Simulation summary

r2SCAN+rVV10 gives WSeTe (#187) a volume of 23.1 Å³/atom. GGA-PBE gives Au₂Ga₃AlP₆ (#8) a volume of 21.0 Å³/atom. GGA-PBEsol predicts that InB₃N₄ (#215) has a shear modulus (Hill average) of 150.9 GPa, a Young's modulus (Hill average) of 383.2 GPa, an elastic constant C11 of 457.3 GPa, an elastic constant C12 of 187.7 GPa and an elastic constant C44 of 162.7 GPa. rev-vdW-DF2 predicts that Co2Ni3Al5 (Cmmm) has a theoretical band gap of 0.00 eV. GGA-PBEsol gives cristobalite-type BAsO4 (I-4) (+3% biaxial strain in the (001) plane, other dimensions held) a theoretical band gap of 4.28 eV. rev-vdW-DF2 predicts that Sn₆SiC₃ (#160) has a volume of 20.7 Å³/atom. As measured, unstrained AlSb (zincblende, F-43m) has a smallest direct gap of 2.3 eV (0 K, at zone centre). GW (G0W0@PBE) gives B3 aluminum antimonide (ε_biax = +2% in the (111) plane) a theoretical smallest direct gap of 1.784 eV. PET-OMAD-S (machine-learned potential) predicts that Pt2Mo-type VNi₂ ([100] axis strained by +4.5%, remaining dimensions unchanged) has an energy relative to the unstrained cell of 20.27 meV/atom and a uniaxial stress, positive in tension of 12.06 GPa. PBE+D3 gives CdInAlO₄ (#160) (+1% uniaxial deformation along [0001]) (remark: doubtful: the differences between the cells may be largely numerical noise or rounding) a hole mass (harmonic mean over directions) of 2.847 m_e. GGA-PBE gives AgAl3 (Cmmm) (-0.8% uniaxial strain along [010]) a theoretical band gap of 0.00 eV. GGA-PBEsol predicts that MnFeCoNi₅ (#25) (ε_biax = +0.5% in the (001) plane) has a lattice constant a of 3.495 Å, a lattice constant b of 3.548 Å, a lattice constant c of 6.929 Å, a density of 8.951 g/cm³, a mean distance to the nearest neighbour of 2.448 Å and a shortest distance from Mn to its first shell of neighbours of 2.480 Å. r²SCAN gives ThReB₄ (#65) (ε_biax = +1% in the (001) plane) a lattice constant a of 7.554 Å, a lattice constant b of 9.669 Å, a lattice constant c of 3.716 Å, a density of 11.29 g/cm³, a mean distance to the nearest neighbour of 2.038 Å and a shortest distance from Re to its first shell of neighbours of 2.332 Å. PET-OMAD-S (machine-learned potential) predicts that Hg5Se2Te3 (I-4m2) has a volume of 32.3 Å³/atom. PET-MAD-S 1.6 (machine-learned potential) predicts that Mg₅S₄Te (#119) has a volume of 24.6 Å³/atom. GGA-PBE predicts that Bi₂ScAlO₆ (#123) (remark: doubtful) has a hole mass (harmonic mean over directions) of 1.491 m_e. SevenNet-0 (machine-learned potential) gives MgZnFe₂F₁₀ (#5) (remark: not the ground state) a volume of 13.0 Å³/atom. HSE predicts that LiAg₃Cl₄ (#215) (ε_biax = -3% in the (001) plane) has a theoretical band gap of 3.40 eV. PET-OMAD-S (machine-learned potential) gives HfWSiC (#47) a bulk modulus of 194 GPa. r²SCAN predicts that ScGaN₂ (#166) has a theoretical smallest direct gap of 3.300 eV. GGA-PBEsol gives PtNi₃Ge₂Si₂ (#6) (-0.5% uniaxial deformation along [010]) a density of states within about 0.4 eV of the Fermi level of 0.303 states/eV per atom, an energy relative to the unstrained cell of 0.085 meV/atom and a uniaxial stress, positive in tension of -0.597 GPa. LDA predicts that BaHfFe2Si2 (P4mm) (+1.6% biaxial strain in the (100) plane) has a volume of 19.5 Å³/atom. GGA-PBE gives Li₆SbPTe₈ (#38) an energy of formation of -0.45 eV/atom. PET-OMat-S (machine-learned potential) predicts that In₄Ga₃N₆As (#160) has an energy of formation of -0.04 eV/atom. GGA-PBE gives EuCaMn₄P₄ (#10) a shortest distance from Ca to its first shell of neighbours of 2.901 Å and a longest distance from Ca to its first shell of neighbours of 2.915 Å.